Q: What does r2SCAN meta-GGA give for hafnium titanium nitride (HfTiN) (space group Pmn21, No. 31) (uniaxial strain ∥ [010]: -1.6%)?
A: The longest distance from N to its first shell of neighbours is 2.216 Å and the mean transverse strain is 0.753 %.